formula  symmetry  case  theory  remark  result
Ca₂IrRhGe₄  Amm2  substitutional Al impurity at the Ge site (next to 1 Ge, 2 Ir and 1 Rh), 1 out of 16  DFT (r2SCAN)  -  density of states N(E) averaged over approximately EF ± 0.4 eV 0.384 states/eV per atom
Cs3AuO  P63/mmc  (10-10) surface, 20.1 Å film  DFT (PBEsol)  -  calculated VBM–CBM gap 1.53 eV
(101̄0) HfTiSi surface  P6̄2m  t_film = 18.0 Å  OFR2  doubtful: it includes the strain energy of another functional's geometry  γ_surf 2.51 J/m2
γ-TiCu  -  substitutional Ta impurity at the Ti site, 1 out of 16  optPBE-vdW  -  density of states N(E) averaged over approximately EF ± 0.4 eV 0.604 states/eV per atom
CuGeO3  C2/m  sheet, 2 layers  DFT (r2SCAN)  not the ground state  total magnetic moment per atom 0.20 μB per atom
CuHg₂BS₄  I4̄  substitutional Al impurity at the Hg site (site 1 of 2), 1 out of 8  DFT (r2SCAN)  -  unit-cell parameter a 5.556 Å; unit-cell parameter c 9.856 Å; average distance from the impurity site to the 4 nearest atoms 2.317 Å; volume change per atom -1.089 %
Zr₂AuAl₂  C2/m  substitutional Pd impurity at the Au site, 8.33% Pd substitution  DFT (PBEsol)  -  density of states N(E) averaged over approximately EF ± 0.4 eV 0.646 states/eV per atom
(010) La₅Ag₄ surface  C2/m  t_film = 6.0 Å  hybrid DFT (HSE06)  doubtful: it includes the strain energy of another functional's geometry  γ_surf 0.75 J/m2
ZrRh3Ge2  P63/mmc  (10-10) surface, 3.7 Å film  DFT (r2SCAN)  -  density of states N(E) averaged over approximately EF ± 0.2 eV 0.706 states/eV per atom
Mo₃Si₄C₇  R3m  substitutional Sb impurity at the Si site (site 2 of 4), 8.33% Sb substitution  DFT (r2SCAN)  -  unit-cell parameter a 3.120 Å; unit-cell parameter c 57.79 Å; average distance from the impurity site to the 4 nearest atoms 2.094 Å; volume change per atom 2.059 %
HfTi₅CuTe₂  Amm2  -  hybrid DFT (HSE06)  -  calculated VBM–CBM gap 0.00 eV
Ti₂HfMoC₄  C2/m  -  PET-OMAD-S (machine-learned potential)  -  ΔEf -0.74 eV atom⁻¹